Simulation summary

Compound; Space group; Functional; Total magnetic moment per atom [μB/atom]
CoPtNi6; P-6m2; PBEsol+SOC; 0.73